rhombohedral KYS2 (No. 166) / LDA / shear modulus (Hill average): 33.86 GPa / Young's modulus (Hill average): 84.08 GPa / elastic constant C11: 106.5 GPa / elastic constant C12: 29.09 GPa / elastic constant C13: 32.28 GPa
monoclinic Ga2AlBN4 (No. 8) / PBEsol / static dielectric constant: 16.5